First-principles data

Compound	System	Functional	Remark	Result
Si–H bond-breaking reaction of the model silicon cluster SiH(SiH₃)₂-H with HF₂⁻ in water	cluster-continuum, 1 added explicit waters, etchant at 1 M, addition–elimination via an adduct	r²SCAN-D4/SMD//B3LYP-D4	this method missed its lab check; no saddle was found, so a constrained structure stands in for it; with so few waters the separated reactants lie too high, so the etchant seems too reactive	ΔG(separated reactants → TS2) for Si–H bond cleavage with transfer of H at 25 °C 73.2 kJ/mol
aqueous cleavage of the Ti-N bond of Ti(OH)3-NHTi(OH)3 (a cluster model of the oxidised surface of a nitride of Ti) by NH2OH (by its O)	3 additional explicit waters, etchant concentration 1 mol/L, via initial coordination of the entering group to the metal	PBE0-D3(BJ)/SMD//B3LYP-D4	this method missed its lab check; no saddle was found, so a constrained structure stands in for it; includes the metal's uptake of water; the metal may hold too few waters; forms with a further bridge, which can be much lower, were left out	ΔG‡(TS2) with respect to the separated reactants for Ti–N bond scission at 25 °C -10.3 kJ/mol
Si nitride Si-N bond cleavage by H₂F₃⁻ (Si(NH₂)F₂-N(SiH₃)₂ cluster, aqueous phase)	3 extra explicit H2O, [etchant] = 1 M, associative pathway	ωB97M-V/C-PCM//B3LYP-D4	this method missed its lab check; in ωB97M-V/SMD it lies below a neighboring minimum, so is no barrier from that side	relative Gibbs energy of TS2 (2 H transfers, 25 °C, separated reactants = 0) 5.3 kJ/mol
the aqueous cleavage of the Si-Si bond of SiH(NH2)2-SiH3 (a cluster model of silicon-rich nitride) by HF	3 further explicit waters, etchant at 1 mol/L, associative path	ωB97M-V/SMD//B3LYP-D4	this method missed its lab check; in ωB97M-V/SMD it lies below a neighboring minimum, so is no barrier from that side	relative Gibbs energy of TS2 (2 H transfers, 25 °C, separated reactants = 0) 8.7 kJ/mol
hydrolytic cleavage of the silicon–germanium bond of the SiGe model compound SiH(OH)₂-GeH₃ facilitated by aqueous NH₃	3 extra explicit H2O, [etchant] = 1 M, associative pathway	PBE0-D3(BJ)/SMD//B3LYP-D4	this method missed its lab check; in ωB97M-V/SMD it lies below a neighboring minimum, so is no barrier from that side	ΔG‡(TS2) with respect to the separated reactants for Si–Ge bond scission at 25 °C 36.2 kJ/mol
Ge cluster model Ge(GeH₃)(OH)F-GeH₃ undergoing Ge-Ge oxidation by peroxyacetic acid in water	with 3 extra water molecules treated explicitly, 1 mol L⁻¹ etchant, oxidation via a multistep mechanism	ωB97M-V/SMD//B3LYP-D4	this method missed its lab check; probably too high, as this functional overestimates saddles with a long O-O bond	Gibbs energy at 25 °C of the second activated complex (formation of Ge–O, scission of Ge–Ge and O–O, transfer of hydrogen) taking the separated reactants as zero 105.5 kJ/mol
aqueous Si-F bond hydrolysis in the halogen-etched Si model cluster Si(SiH₃)₃-F	model with 2 extra explicit waters, reacting associatively in pure water	DLPNO-CCSD(T)/CBS//B3LYP-D4 plus ωB97M-V/SMD solvation	this method missed its lab check; in ωB97M-V/SMD it lies below a neighboring minimum, so is no barrier from that side	ΔG of TS2 vs. separated reactants (H transfer, 25 °C) 89.2 kJ/mol
aqueous Si-Br bond hydrolysis in the halogen-etched Si model cluster Si(SiH₃)₃-Br	model with 4 extra explicit waters, reacting associatively in pure water	ωB97M-V/SMD//B3LYP-D4	this method missed its lab check; in ωB97M-V/SMD it lies below a neighboring minimum, so is no barrier from that side	Gibbs energy of the Si–Br cleavage/H-transfer transition state TS2 at 25 °C relative to the reactants at infinite separation 9.4 kJ/mol
neutral Si–O bond hydrolysis in Si(OSiH₃)F₂–OSiH₃ (SiO₂ cluster model) in water	model with 6 extra explicit waters, reacting associatively in pure water	r²SCAN-D4/SMD//B3LYP-D4	this method missed its lab check; in ωB97M-V/SMD it lies below a neighboring minimum, so is no barrier from that side	relative Gibbs energy of TS2 (2 H transfers, 25 °C, separated reactants = 0) 11.7 kJ/mol
the aqueous cleavage of the Si-O bond of Si(CH3)2(OH)-OSi(OH)3 (a cluster model of a low-k organosilicate) by HF with H3PO4	3 further explicit waters, etchant at 1 mol/L, its parts already together, associative path	LC-ωPBE-D3(BJ)/SMD//B3LYP-D4	this method missed its lab check; in ωB97M-V/SMD it lies below a neighboring minimum, so is no barrier from that side	ΔG of TS2 vs. separated reactants (H transfer, 25 °C) 68.9 kJ/mol; ΔG‡ for Si-O cleavage with H transfer via TS3 measured from the separated reactants at 25 °C 71.3 kJ/mol
Ge-Ge bond of the germanium cluster model GeH₂(OH)-GeH₃ undergoing oxidation by peroxyacetic acid plus HF in aqueous solution	stepwise oxidation by 1 molar preassociated etchant with 3 added explicit waters	ωB97M-V/C-PCM//B3LYP-D4	this method missed its lab check; probably too high, as this functional overestimates saddles with a long O-O bond	Gibbs free energy of TS2 (Ge–O bond formation, Ge–Ge and O–O bond cleavage, 2 H transfers) relative to the separated reactants at 25 °C 109.6 kJ/mol
the aqueous cleavage of the Ge-O bond of Ge(OH)3-OGe(OH)3 (a cluster model of GeO2) by H3PO4	1 further explicit water, etchant at 1 mol/L, associative path	LC-ωPBE-D3(BJ)/SMD//B3LYP-D4	this method missed its lab check; in ωB97M-V/SMD it lies below a neighboring minimum, so is no barrier from that side	ΔG of TS2 vs. separated reactants (H transfer, 25 °C) 11.0 kJ/mol; G_rel of the 4th TS (Ge–O bond-breaking step, 25 °C, separated reactants as reference) 24.6 kJ/mol